SCAN run on cubic GeAsO3 (Fm-3m, #225) finished: hole eff. mass (directional harmonic avg.) = 0.876 m0
SCAN run on cubic CoTa2 (Fm-3m, #225), using the CoCu2 cell parameters finished: N(E) within ~0.2 eV of EF = 0.686 states/eV per atom, mean magnitude of the group velocity on the Fermi surface = 4.888 10⁵ m/s, spin polarization near the Fermi level = 23.35 %, maximum site-projected spin moment = 0.691 Bohr magnetons
DFT-LDA run on monoclinic CoNi3Si8 (C2/m, #12), +2% uniaxial strain parallel to [010] finished: average volume per atom = 12.7 Å3/atom
RPBE run on orthorhombic In3BP4 (Pmmm, #47) (remark: doubtful: it relaxed to a cell whose proportions differ from the given one's by over 8%) finished: average volume per atom = 22.2 Å3/atom
GGA-PBE run on Ga3AlO6 (R3), +4.5% biaxial strain in the (0001) plane finished: hole eff. mass (directional harmonic avg.) = 1.565 m0, E_strain = 50.96 meV atom⁻¹, average in-plane stress (tensile positive) = 17.79 GPa
r²SCAN+SOC run on C49 TiSi2 finished: N(E) within ~0.2 eV of EF = 0.245 states/eV per atom
rVV10 run on tetragonal Sn3ZnO4 (P4mm, #99) finished: calculated direct gap Eg,dir = 1.630 eV
SevenNet-l3i5 (machine-learned potential) run on cubic VAl3N (Pm-3m, #221) finished: longitudinal acoustic velocity (polycrystalline average) = 5.953 km/s, transverse wave speed cT in a polycrystalline solid = 2.787 km/s, Debye temperature from elastic wave velocities = 398.3 K
SevenNet-l3i5 (machine-learned potential) run on Cs2AuO4 (I4/mmm) finished: average volume per atom = 19.6 Å3/atom
GFN1-xTB (tight binding) run on Al3P2As (C222) finished: average volume per atom = 21.4 Å3/atom
GFN1-xTB (tight binding) run on NbSe2, sheet, +0.5% biaxial strain in its plane finished: wavenumber of the lowest-lying optical phonon at the Brillouin zone centre (negative if imaginary) = 110.8 cm⁻¹
SevenNet-0 (machine-learned potential) run on tetragonal PbCaSn2O6 (P4/mmm, #123) finished: ΔEf = -1.76 eV per atom